{"compound": "Ni2Nd3Sb3O14", "space_group": "C2", "system": "temperature: 300", "method": "Boltzmann equation in PET-OMat, on a structure that the potential relaxed and DFT didn't", "avg. phonon linewidth/frequency (300 K, BTE, ML potential) [%]": 2.91, "κC/(κP + κC) at 300 K (phonon BTE, ML potential) [%]": 15.50, "relative weight of the four-phonon channel in the scattering of phonons that carry heat, from MLIP-based Boltzmann transport at 300 K [%]": 6.2, "thermal-conductivity-weighted median phonon mean free path at 300 K from the BTE with a machine-learning interatomic potential [nm]": 35.6}
{"compound": "zinc metavanadate", "space_group": "C2/m", "system": "temperature: 300", "method": "Boltzmann equation in PET-MAD, on a structure that the potential relaxed and DFT didn't", "avg. phonon linewidth/frequency (300 K, BTE, ML potential) [%]": 12.82}
{"compound": "GdRu2Sb", "space_group": "Fm-3m", "system": "temperature: 300", "method": "Boltzmann equation in PET-OMat, on a structure that the potential relaxed and DFT didn't", "avg. phonon linewidth/frequency (300 K, BTE, ML potential) [%]": 0.67, "κC/(κP + κC) at 300 K (phonon BTE, ML potential) [%]": 1.58, "relative weight of the four-phonon channel in the scattering of phonons that carry heat, from MLIP-based Boltzmann transport at 300 K [%]": 11.1, "thermal-conductivity-weighted median phonon mean free path at 300 K from the BTE with a machine-learning interatomic potential [nm]": 18.1}
{"compound": "Tl2Cd3Te4", "space_group": "Pnma", "system": "temperature: 300", "method": "Boltzmann equation in PET-MAD, on a structure that the potential relaxed and DFT didn't", "avg. phonon linewidth/frequency (300 K, BTE, ML potential) [%]": 13.28}
{"compound": "BiAgSeS", "space_group": "R3m", "system": "temperature: 300", "method": "Boltzmann equation in PET-MAD, on a structure that the potential relaxed and DFT didn't", "avg. phonon linewidth/frequency (300 K, BTE, ML potential) [%]": 14.91}
{"compound": "dysprosium tantalum nitride DyTaN2", "space_group": "P6_3/mmc", "system": "temperature: 300", "method": "Boltzmann equation in PET-OMat, on a structure that the potential relaxed and DFT didn't", "avg. phonon linewidth/frequency (300 K, BTE, ML potential) [%]": 0.50, "κC/(κP + κC) at 300 K (phonon BTE, ML potential) [%]": 0.20, "relative weight of the four-phonon channel in the scattering of phonons that carry heat, from MLIP-based Boltzmann transport at 300 K [%]": 9.9, "thermal-conductivity-weighted median phonon mean free path at 300 K from the BTE with a machine-learning interatomic potential [nm]": 123.9}
{"compound": "lithium silver indium selenide LiAgIn2Se4", "space_group": "R-3m", "system": "temperature: 300", "method": "Boltzmann equation in PET-MAD, on a structure that the potential relaxed and DFT didn't", "avg. phonon linewidth/frequency (300 K, BTE, ML potential) [%]": 12.38}
{"compound": "Cd2HgCs2Te3S", "space_group": "C2", "system": "temperature: 300", "method": "Boltzmann equation in PET-MAD, on a structure that the potential relaxed and DFT didn't", "avg. phonon linewidth/frequency (300 K, BTE, ML potential) [%]": 18.41}